{"formula": "Hg4SSe3", "sg": "No. 6", "xc": "SevenNet-0 (machine-learned potential)", "compression modulus [GPa]": 43}